Computed values

bare monoclinic HfO2(-111), surface Hf atom (bonded to 6 O, and to Cl of the adsorbate; 1.3 Å below the adsorbate-free surface's top heavy atom; one of 4 alike) beside reacted SiMeCl3 (split into CH3Cl2Si (on Hf and O) and Cl (on Hf)), coverage 0.76 per nm² by HSE06 ΔSCF on r2SCAN+rVV10 geometries (remark: its lab check passed, but had no case like this; its calibration, in a metal, may not carry over; other products may be lower; less sure for a transition metal in a compound) => Hf 4f7/2 BE (vs. E_vac of the adsorbate-free surface, one-point calibration to experiment) 21.69 eV
AlN(0001) with 75% OH and 25% H₂O on the top-layer Al sites, Hf atom (bonded to 4 N, and to O of the surface) of intact adsorbed Hf(NMe2)4, coverage 1.00 per nm² by HSE06 ΔSCF on r2SCAN+rVV10 geometries (remark: its lab check passed, but had no case like this; the slab has an unscreened polarization field; the surface is metastable, as it has a lower form; the slab's own field lowers the top's lines by roughly 0.55 eV against the substrate's; its calibration, in a metal, may not carry over; at best metastable, as a reacted form is lower; less sure for a transition metal in a compound) => Hf 4f7/2 BE (vs. E_vac of the adsorbate-free surface, one-point calibration to experiment) 20.28 eV
clean Ta(110), Hf atom (in C6H18HfN3; bonded to 3 N, and to Ta of the surface) of the adsorbed product of the step Hf(NMe2)4 → Hf(NMe2)3* + NMe2*, coverage 0.81 per nm² by r2SCAN ΔSCF on r2SCAN+rVV10 geometries (remark: its lab check passed, but had no case like this; its calibration, in a metal, may not carry over; the product may have lower forms; less sure for a transition metal in a compound) => EB(Hf 4f7/2) (EF = 0, calibrated to one experimental line) 14.88 eV
(0001) face of beta-Si₃N₄ bearing 6.0 NH₂ and 6.0 NH species per square nanometre, Hf atom (in a molecule with no bond to the surface; bonded to 4 O) of intact adsorbed Hf(OtBu)4, coverage 0.67 per nm² by r2SCAN ΔSCF on r2SCAN+rVV10 geometries (remark: its lab check passed, but had no case like this; its calibration, in a metal, may not carry over; less sure for a transition metal in a compound) => Hf 4f7/2 BE (vs. E_vac of the adsorbate-free surface, one-point calibration to experiment) 20.72 eV
bare W(110), Hf atom (bonded to 4 N) of intact adsorbed Hf(NEtMe)4, coverage 0.67 per nm² by r2SCAN ΔSCF on r2SCAN+rVV10 geometries (remark: its lab check passed, but had no case like this; its calibration, in a metal, may not carry over; less sure for a transition metal in a compound) => EB(Hf 4f7/2) (EF = 0, calibrated to one experimental line) 15.17 eV
α-Al₂O₃ (0001) (hydroxylated, bridging OH: 15.3 nm⁻²), Hf atom (in a molecule with no bond to the surface; bonded to O and 11 C) of intact adsorbed Hf(MeCp)2Me(OMe), coverage 0.73 per nm² by PBEsol ΔSCF on r2SCAN+rVV10 geometries (remark: its lab check passed, but had no case like this; its calibration, in a metal, may not carry over; less sure for a transition metal in a compound) => Hf 4f7/2 BE (vs. E_vac of the adsorbate-free surface, one-point calibration to experiment) 19.97 eV